First-principles data

bare TiN(100), surface Ti atom (bonded to 5 N, and to C of the adsorbate; 0.1 Å above the adsorbate-free surface's top heavy atom) beside intact adsorbed butanal, coverage 0.86 per nm²
functional: r2SCAN on r2SCAN+rVV10 geometries
initial-state Bader charge of Ti (no core hole): 1.89 e
Bader atomic charge q(Ti) in the core-hole final state, hole charge counted: 1.51 e

an isolated pair of neutral Sb and Hg atoms, lowest electronic state found, classical scattering by the repulsive part of the potential, Hg striking Sb at rest, by laboratory energy
functional: scalar-relativistic r2SCAN
remark: not checked against measurements
nuclear stopping cross section at 265 eV: 729 eV Å²
nuclear stopping cross section at 794 eV: 1450 eV Å²
nuclear stopping cross section at 2647 eV: 2810 eV Å²
nuclear stopping cross section at 7942 eV: 4730 eV Å²

diamond cubic Si [Fd-3m], Ni on Si's site, net spin 1 μB at charge -1 and 2 μB at charge -2
functional: HISS
remark: the spin is unsure; the carrier changes its orbital on the way; such barriers missed their lab check, and real ones can be far lower
classical barrier to electron trapping by the defect in charge state -1, from configuration-coordinate curves: 0.05 eV
non-radiative electron-capture barrier by Marcus theory, starting from charge state -1: 0.05 eV
hole capture barrier from Marcus theory (initial charge state -2): 1.85 eV

Ru_i in amorphous ZrO2, q = +2, mean over supercells
functional: r²SCAN
remark: a learned potential made the glass; an electronic state is unsure
atoms-in-molecules charge of Ru at the migration TS: 0.99 e
total magnetisation at the diffusion saddle point: 0 Bohr magnetons
distance between Ru and the closest neighboring atom in the activated state of migration: 1.91 Å
host strain energy at the saddle point of the hop: 4.22 eV